Computed values

indium gallium oxide (amorphous, 1 In per 1 Ga), In atom (bonded to 6 O at 2.09 to 2.28 Å), defect-free, quenched sample 4 by LAK on r²SCAN geometries (remark: such values missed their lab check, which had only other elements; a learned potential made the glass) => C_Q(¹¹⁵In) 223 MHz
loss of one F atom from adsorbed SiClF to the Ni/Si-terminated NiSi(111) surface, leaving SiCl* and F* by harmonic transition-state theory on r²SCAN+rVV10//rev-vdW-DF2 (remark: the same calculation in rev-vdW-DF2 missed its lab check on barriers; the surface itself rearranges) => log10(kf/s⁻¹) at 200 °C 8.7, log10(kf/s⁻¹) at 300 °C 9.3, log10(kf/s⁻¹) at 400 °C 9.8, log10(k_rev/s⁻¹) at 300 °C, per site at unit coverages 0.9
Al0.75Sc0.25N, layered hexagonal, buckling suppressed by constraint, Ga dopant on 16.7% of cation sites, clamped to the wurtzite phase's (0001) plane at -2% biaxial strain, one quasi-random Al28Sc12Ga8N48 cell by r²SCAN+rVV10 (remark: not checked against measurements) => energy relative to the wz film 484.7 meV per formula unit
formation of 2 CH* from C2H2* on Rh(111) at a precoverage of 3.0 CHC nm⁻², 1.01 nm² cell by rev-vdW-DF2 (remark: this method missed its lab check on clean surfaces' barriers; the clean surface's value is doubtful) => change in transition-state energy from the clean surface, with both energies relative to the gas 0.39 eV
clean Mo(110), reaction [C4H9O3P]H* + MoOCl4 → [C4H9O3P]MoOCl3* + HCl at a full inhibitor layer of butylphosphonic acid (bound by BuPO3H2 → PC4H10O3* + ½ H2; 5.9 per nm²), 1.54 nm² cell, gas at 10 Pa by transition-state theory on rev-vdW-DF2//r²SCAN+rVV10 (remark: not checked against measurements; each molecule is taken to wait as the bound ion; from a constrained structure, not a true saddle; its electronic state is in doubt; with estimated vibrations) => log10 of the reaction probability per impingement at T = 400 °C -31.7
amorphous In-Ga-Zn oxide (In:Ga:Zn = 2:1:1), In atom (bonded to 5 O; to 6 O without the defect; 2.82 Å from the defect) at interstitial H (charge +1; as a hydroxyl; nearest metals Zn at 2.5 Å, In at 2.7 Å, In at 2.8 Å, In at 3.2 Å and In at 3.2 Å) by HSE06 on r²SCAN geometries (remark: such values missed their lab check, which had only other elements; a learned potential made the glass; the sign means little, as η is near 1) => C_Q(¹¹⁵In) 271 MHz
amorphous SiO2 with 4.1 OH per 100 Å² of surface, pentakis(dimethylamido)tantalum adsorbed on a full inhibitor layer of (dimethylamino)trimethylsilane (bound by SiMe3(NMe2) + H* → SiC3H9* + C2H7N; 2.8 per nm²), less one molecule per cell,, 1.45 nm² cell, gas at 10 Pa by transition-state theory on rev-vdW-DF2//r²SCAN+rVV10 (remark: not checked against measurements; one patch of a glass that a learned potential made; the slab has a lower form; with estimated vibrations) => log10 θeq of the intact molecule at 250 °C, neglecting reactions -10.8
reaction tmeda* + O* → CH3N(CH3)CH2CHN(CH3)CH3* + OH* on Ni(111), tmeda: tetramethylethylenediamine by harmonic transition-state theory on RPBE//rev-vdW-DF2 => log10 k_fwd (s⁻¹ per site, unit coverages) at 200 °C -2.9, log10 k_fwd (s⁻¹ per site, unit coverages) at 300 °C -0.1, log10 k_fwd (s⁻¹ per site, unit coverages) at 400 °C 1.8, log10(k_rev/s⁻¹) at 300 °C, per site at unit coverages 1.1
Cl occupying the oxygen site in amorphous 2:3:1 In-Ga-Zn oxide, at an O site originally bonded to Ga at 1.85 Å, Ga at 2.02 Å, In at 2.09 Å by DD-PBE0 (remark: a learned potential made the glass; not checked against measurements; one site in one model) => (-/+) defect level below the bottom of the conduction band -0.82 eV
hydrogenated amorphous silicon (a-Si:H) containing 10% hydrogen (H12Si108 supercell), one N2 molecule, at one cell's bottleneck, in a ring of 11 Si atoms, centred 1.91 Å from the nearest atom of the undisturbed glass, closest contact N to H 2.22 Å, at the transition state by r²SCAN+rVV10 (remark: a learned potential made the glass; bonds of the glass change; for the intact gas, which may also react with the glass; the gas is partly an ion, which semilocal DFT favours) => highest harmonic frequency of the guest (host atoms fixed) 2150 1/cm, 2nd highest harmonic vibrational wavenumber of the guest in the rigid glass 300 1/cm, 3rd highest guest harmonic frequency in the frozen-host approximation 280 1/cm, 4th highest harmonic eigenfrequency of the guest with the glass immobilised 230 1/cm, 5th highest harmonic eigenfrequency of the guest with the glass immobilised 160 1/cm
CsCl-type RuAl(110) / Si-terminated fluorite NiSi2(111) junction, listed from the bottom up, strained by up to 1.4%, each crystal's close-packed rows turned from the last one's by 9° by r2SCAN (remark: this method missed its lab check; an idealized interface; it has moments that may be an artifact) => adhesion energy of NiSi2 on RuAl 3.06 J m⁻²
the gas-phase reaction Hf(CH3O)(MeCp)2(CH3) + Si(NH2)4 → Hf(NHSi(NH2)3)(CH3O)(MeCp)2 + CH4, second reactant: a molecular model of an amino group; surface modeled: silicon nitride by r²SCAN-D4//ωB97X-D3(BJ) (remark: not checked against measurements) => molar reaction enthalpy ΔrH at T = 298 K -103.3 kJ/mol
lutetium-doped wurtzite AlN (33.3% of cation sites), (0001) film at +2% biaxial strain, one quasi-random Al32Lu16N48 cell, lowest unconstrained path found for polarization reversal in 48 formula units by HSE06 on r²SCAN+rVV10 geometries => theoretical energy gap (at the transition state) 3.67 eV
Sn-O hydrolysis step in acidic wet etching of SnO2 (modeled by the Sn(OH)3-OSn(OH)3 cluster) with aqueous H3O⁺, 2 further explicit waters, etchant at 1 mol/L, hydrolysis by B3LYP-D4/C-PCM (remark: this method missed its lab check; the metal has fewer neighbors than in many solids, so may react far more easily than its film; the metal may hold too few waters; ωB97M-V's barriers on metals are below measured ones; forms with a further bridge, which can be much lower, were left out) => Gibbs free energy at 25 °C of the upper point relative to the lower point (points taken from the ωB97M-V barrier) 51.3 kJ/mol
underdense amorphous InGaZnO4 of density 5.53 g/cm³, Zn atom (bonded to 3 O; to 4 O without the defect; 2.57 Å from the defect) at an O vacancy holding one H (charge -1; as H on metal; the missing O was bonded to 1 Ga and 2 Zn; nearest metals Ga at 1.8 Å, Zn at 2.1 Å, Zn at 2.6 Å, In at 2.9 Å and Ga at 3.1 Å) by r2SCAN (remark: such values missed their lab check; a learned potential made the glass; the structure isn't a minimum in HSE06; it may ionize in a larger cell; metals trap two of the electrons, and in HSE06 such forms are almost never as stable as charge +1; includes a lasting rearrangement of the glass) => C_Q (e²qQ/h) of ⁶⁷Zn 49.4 MHz, electric-field-gradient (EFG) asymmetry η 0.62
RuSi [No. 221], substitutional chlorine impurity at the silicon site (Cl_Si) by PBEsol (remark: not checked against measurements) => relative formation energy of Cl (most stable site = 0) under extreme Ru-rich conditions, at which a native defect forms at no energy cost 0.00 eV, relative formation energy of Cl (most stable site = 0) under extreme Si-rich conditions, at which a native defect forms at no energy cost 1.16 eV, formation energy relative to the most stable Cl site, at the midpoint of the chemical potential range 0.00 eV